DFT results

According to optB88-vdW//rev-vdW-DF2, the reaction cyclo[CH(O)CH2CH2CHCHCH]* → cyclo[CH(O)CH2CHCHCHCH]* + H* on Ru(10-15) (remark: the same calculation in rev-vdW-DF2 missed its lab check) has an E_a from the adsorbed reactant of 0.30 eV.